Computed values

When the reaction RuCp2 → Ru(C5H5)* + C5H5* (RuCp2 = bis(cyclopentadienyl)ruthenium) on bare noncrystalline Al2O3 (1.11 nm² cell) is calculated with r2SCAN+rVV10 (remark: one patch of a glass that a learned potential made), the length of the Ru-O bond created by the reaction, measured in the product is 2.15 Å and the length of the C-Al bond created by the reaction, measured in the product is 2.06 Å.